First-principles data

| Crystal | Symmetry | Functional | Lowest optical phonon at the zone centre (negative if imaginary) [cm⁻¹] |
|---|---|---|---|
| tetragonal Al2GaInN4 | #111 | PBEsol | 152.9 |
| BaAl2ZrS6 | I-42m | SevenNet-l3i5 (machine-learned potential) | -219.1 |